CrRu5 in Amm2 by PBEsol -> near-Fermi-level density of states (DOS, window half-width ≈ 0.4 eV) 0.930 states/eV per atom